Computed values

Crystal	Space group	System	Method	Remark	Result
AlAsCaO (11-20) surface	P6_3mc	5.8 Å thin film	hybrid DFT (HSE06)	-	calculated electronic band gap 2.42 eV
K4In4As3P	P1	-	DFT (LDA)	doubtful: it includes the strain energy of another functional's geometry	E_mix (ref. KInP and KInAs, both C2/m) 1.139 meV per atom